Computed values

Compound  Case  Theory  Remark  Result
F/NH-terminated β-Si3N4(0001) (6.0 F/nm², 6.0 NH/nm²)  etch step (*N)2(*NH)SiF + HF(g) + NH3(g) → (*N)(*NH)SiF2 + *NH + NH3(g) (HF breaking the Si-N back bond (to *N), with NH3 as the proton's relay), lateral cell size: 1.50 nm²  HSE06-D3(BJ)//r2SCAN+rVV10  one edge is a state of the slab's back  computed initial thin-slab band gap including surface states 4.98 eV; highest occupied level of the slab relative to the vacuum level before reaction -6.93 eV; E_LUMO (slab, before reaction, vs. vacuum) -1.95 eV
hydroxylated α-cristobalite SiO2(101) (4.9 OH/nm², single silanols)  etch step (*NH)SiF(CH3)2 + HF(g) + NH3(g) → *NH2 + NH3(g) + SiF2(CH3)2(g) (HF breaking the last Si-N back bond, with NH3 as the proton's relay), lateral cell size: 1.63 nm²  HSE06-D3(BJ)//r2SCAN+rVV10  -  computed initial thin-slab band gap including surface states 6.88 eV; highest occupied level of the slab relative to the vacuum level before reaction -7.90 eV; E_LUMO (slab, before reaction, vs. vacuum) -1.02 eV; computed Eg (thin slab with surface states, after the step, any gaseous product desorbed) 6.97 eV; highest occupied energy level of the slab relative to vacuum after the reaction step and removal of any gaseous product -8.25 eV; lowest unoccupied orbital energy ε_LUMO of the slab relative to E_vac (post-step, any volatile product removed) -1.28 eV
2×1-reconstructed Si(100) surface with each dimer atom capped by a single hydrogen atom  reaction Si-H* + Al(OiPr)3 → Si-Al(OiPr)2* + iPrOH (ligand exchange on a hydrogen-ended surface), computational cell spanning 1.18 nm^2  HSE06-D3(BJ)//r2SCAN+rVV10  crowded by its periodic images; its k-points omit Γ, so the gap may be too wide  computed band gap of the thin slab at the transition state (surface states included) 2.12 eV
AlN(10-10), with one NH2 on each top Al and one H on each top N  reaction N-H* + Si2Cl6 → N-Si(SiCl3)Cl2* + HCl (first ligand exchange; SiCl3 = trichlorosilyl), 0.93 nm² cell  HSE06-D3(BJ)//r2SCAN+rVV10  -  computed band gap of the thin slab before the reaction step (surface states included) 4.89 eV; highest occupied level of the slab relative to the vacuum level before the reaction -5.95 eV; pre-reaction slab LUMO (vs. vacuum) -1.06 eV; computed thin-slab Eg including surface states after reaction and desorption of any gaseous byproduct 4.87 eV; highest occupied level of the slab relative to the vacuum level after the reaction and removal of any gaseous product -6.66 eV; lowest unoccupied eigenvalue of the final-state slab (E_vac = 0, any gas-phase product removed) -1.79 eV